Within DFT-PBEsol, Hf₄Mn₂Fe₅Co (space group C2/m) is found to have an avg. distance from Co to its 6 NNs of 2.430 Å and an avg. distance from Fe to its 6 NNs of 2.428 Å.